First-principles data

We ran DFT-PBEsol on Ti2Al2GeO9 (C2/m) and found that its E_form is -2.6 eV atom⁻¹.
When the (110) face of intermetallic MgScZnIn (F-43m) (12.0 Å film) is calculated with hybrid DFT (HSE06), the work function Φ is 4.2 eV.
We ran hybrid DFT (HSE06) on monoclinic VNa3F6 (remark: doubtful) and found that its calculated largest spacing between adjacent energy levels near the Fermi level is 3.714 eV.
When the (11-20) surface of Hf2TaC2N (P3m1) (4.8 Å film) is calculated with r2SCAN+SOC (remark: doubtful: it includes the strain energy of another functional's geometry), the surface energy is 3.5 J m⁻².
When the (101) surface of Hf5TiRh4 (P4/mmm) (9.6 Å film) is calculated with PET-OMat-S (machine-learned potential), the surface energy is 2.0 J m⁻².
We ran DFT (r2SCAN) on a Sn-on-Rh substitution (Sn_Rh) in L12 Rh3V (1 in 24) and found that its a is 3.793 angstrom, its average distance from the dopant site to its 12 nearest neighbors is 2.757 angstrom and its change in average atomic volume is 1.546 %.
When a vanadium-on-Nb substitution (12-fold site) in niobium arsenide Nb5As4 (I4/m) (1 in 15) is calculated with DFT (r2SCAN), the a is 9.844 angstrom, the cell parameter along the c axis is 3.471 angstrom, the average distance from the dopant site to its 12 nearest neighbors is 2.833 angstrom and the change in average atomic volume is -0.964 %.
When the (10-10) face of hafnium titanium silicide HfTiSi (P-62m) (6.0 Å film) is calculated with DFT-PBEsol, the surface energy is 2.7 J m⁻².
We ran HSE12s on the (100) face of zirconium indium telluride ZrInTe (I4/mmm) (6.0 Å film) and found that its work function Φ is 4.2 eV.
We ran BEEF-vdW on Cu substituting for Ni in Mg3Ni4P4 (C2/m) (1 in 12) and found that its near-Fermi-level density of states (DOS, window half-width ≈ 0.4 eV) is 0.434 states/eV per atom.
We ran r2SCAN+rVV10 on a Co-on-Sn substitution (CoSn) in D019 SnNi3 (1 in 6) and found that its near-Fermi-level density of states (DOS, window half-width ≈ 0.4 eV) is 0.872 states/eV per atom, its near-E_F spin polarization is -35.25 %, its total magnetization of the cell is 5.387 Bohr magnetons and its largest local spin magnetic moment μ_spin is 2.213 Bohr magnetons.
When the (100) surface of Hf2N2O (C2/m) (17.7 Å film) is calculated with DFT-PBEsol, the IP is 4.9 eV.
When a neutral Si antisite on the Rh site (SiRh) in titanium rhodium silicide Ti2RhSi2 (P4/mbm) (30-atom cell, from the pure elements) is calculated with hybrid DFT (HSE06) (remark: doubtful: it includes the strain energy of another functional's geometry), the energy of formation is 3.4 eV.
We ran DFT-PBEsol on the magnesium cerium silicide Mg2CeSi2 (P4/mmm) and found that its Debye temperature from elastic constants is 444.3 K.
When the (10-10) face of ordered InP0.25As0.75 (R-3m) (3.4 Å film) is calculated with DFT (r2SCAN) (remark: doubtful: it includes the strain energy of another functional's geometry), the surface energy is 0.6 J m⁻².
We ran DFT-PBEsol on intermetallic Mg3Rh3In (R-3m) and found that its bulk modulus B is 114 GPa.